Calculated properties

tetragonal gallium antimonate (GaSbO$_{4}$) (P-42$_{1}$m, tetragonal); r²SCAN+rVV10; magnetic moment 0.0 μ_B/atom
Ti4ZnB6 (Cmmm, No. 65); r2SCAN; magnetic moment 0.0 μ_B/atom
rhombohedral Ca$_{3}$Y$_{2}$Te$_{2}$SeS$_{2}$ (R3m, rhombohedral); r2SCAN; calculated electronic band gap 0.0 eV
monoclinic SrPbO$_{2}$ (P2$_{1}$/m, monoclinic); r²SCAN+rVV10; B$_{0}$ 32 GPa
tetragonal TlBiSe$_{4}$ (P4/nbm, tetragonal); r²SCAN+rVV10; mean atomic volume 27 Å³ per atom
tetragonal Rb$_{6}$Mn$_{2}$ZrO$_{2}$F$_{10}$ (I4/mmm, tetragonal); r²SCAN+U+rVV10; formation energy -3.1 eV per atom
orthorhombic B$_{4}$CN$_{2}$ (Imma, orthorhombic); anisotropic Eliashberg theory in r²SCAN; anisotropic Eliashberg T$_{c}$ (r2SCAN) 1.4 K
hexagonal Hf$_{2}$Zr$_{3}$Pt$_{3}$ (P6$_{3}$/mcm, hexagonal); r2SCAN; formation energy -0.9 eV per atom